Simulation summary

hybrid DFT (HSE06) predicts that Au2HgS2Se2Si [Fmm2, #42] has an E_form of -0.22 eV per atom. EAM (force field) predicts that Co2CuTi3 [P4/mmm, #123] (+1.5% equibiaxial strain in (001)) has a lowest Γ-point phonon frequency excluding acoustic modes (imaginary reported as negative) of 128.6 cm⁻¹. r²SCAN+rVV10 gives CdGeMn2 [I4mm, #107] (remark: doubtful: the cells may be in different spin or electronic states, so their differences needn't come from the stated change) an E_form of 0.31 eV per atom. DFT (r2SCAN) predicts that Ag2ScF5 [Immm] (at 3 GPa) (remark: without LO-TO splitting) has a highest-frequency Γ mode without LO–TO splitting of 542 cm⁻¹.